First-principles data

H-covered 4H-SiC(0001), reaction SiH3(g) + H* → SiH4(g) (abstraction by a radical) at a surface Si atom, 0.98 nm² cell by HSE06-D3(BJ)//r2SCAN+rVV10 with a ωB97M-V cluster correction (remark: not checked against measurements) -> E_ads before reaction (negative = bound) -0.21 eV, net reaction energy including product desorption, from separated reactants to separated products 0.00 eV, ΔE_rxn from the separated reactants to the adsorbed products, prior to desorption -0.14 eV, energy of desorption of the gaseous product 0.14 eV
Cl occupying Si sites at the coincidence-lattice interface of tetragonal WSi2(110) against Ti-terminated TiN(111), one solute atom per 0.71 nm², matched at 4:9 surface cells, rotated by 0.2°, TiN strained by 1.2% and 0.4% by RPBE (remark: the same calculation in r2SCAN missed its lab check; an idealized interface, with no sites tried inside the TiN; the conductor would break within itself first) -> Rice-Wang change in work of separation per solute atom, solute on the TiN fracture surface (negative if embrittling) -4.83 eV
clean (111) surface of copper, reaction Ta(NMe2)5 → C10H29N5Ta* + H* (by C-H scission; Ta(NMe2)5 = pentakis(dimethylamido)tantalum) at a full inhibitor layer of acetylacetone (enol) (bound by Hacac → C5H7O2* + ½ H2; 2.7 per nm²), 1.48 nm² cell, gas at 10 Pa by transition-state theory on r2SCAN+rVV10 (remark: not checked against measurements; an unconfirmed saddle; the inhibitors move aside, over an unknown barrier; with estimated vibrations) -> Arrhenius activation energy at 250 °C, relative to the adsorbed state 1.37 eV, log10 of the prefactor of the reaction from the adsorbed state in s⁻¹ at 250 °C 14.1, log10 of the forward rate constant from the adsorbed state (s⁻¹) at 250 °C 0.9, log10 of the reactive sticking coefficient at 250 °C -13.2
amorphous InGaZnO4 of low density (5.53 g/cm³), O atom (bonded to 1 In, 1 Ga and 1 Zn at 1.79 to 2.16 Å), defect-free, quenched sample 6 by HSE06 on r2SCAN geometries (remark: such values missed their lab check; a learned potential made the glass) -> C_Q(¹⁷O) -5.52 MHz
amorphous Al2O3/amorphous InGaZnO4 heterostructure, O atom (bonded to 3 Al at 1.77 to 1.82 Å; 1.4 Å into the amorphous Al2O3 from the interface) in a stack by HSE06 ΔSCF (remark: atoms' shifts narrowly missed their lab check; one small model of the interface; the band offset between the layers probably has the wrong sign) -> O 1s XPS peak shift towards higher binding energy from the average position inside the amorphous InGaZnO4 1.26 eV
the aqueous cleavage of the Si-O bond of SiH(OH)2-OSiH3 (a cluster model of hydrogen silsesquioxane) by HF with H3O⁺, 3 further explicit waters, etchant at 1 mol/L, its parts already together, associative path by ωB97M-V/C-PCM//B3LYP-D4 (remark: this method missed its lab check) -> Gibbs energy of activation at 25 °C taken as the largest increase from the reactants or any preceding minimum 66.8 kJ mol⁻¹, lg(k/s⁻¹) per bond from Eyring theory at 25 °C and c(preassociated etchant) = 1 mol/L 1.1
bare anatase TiO2(101), surface Ti atom (bonded to 5 O, and to F of the adsorbate; 0.7 Å below the adsorbate-free surface's top heavy atom; one of 2 alike) beside reacted MoF6 (split into F5Mo (on O and Ti) and F (on Ti)), coverage 0.86 per nm² by PBEsol ΔSCF on r2SCAN+rVV10 geometries (remark: its lab check passed, but had no case like this; its calibration, in a metal, may not carry over; other products may be lower; less sure for a transition metal in a compound) -> Ti 2p3/2 BE (vs. E_vac of the adsorbate-free surface, one-point calibration to experiment) 462.95 eV
gas-phase reaction C6H5NH2 + Si(NH2)(OSiH3)3 → NH3 + Si(OSiH3)3(NHC6H5), second reactant: a molecular model of an amino group on oxide; surface modeled: silicon oxynitride by PBE0-D3(BJ)//ωB97X-D3(BJ) (remark: not checked against measurements) -> enthalpy of the singlet transition state relative to the separated reactants at 298 K 96.7 kJ mol⁻¹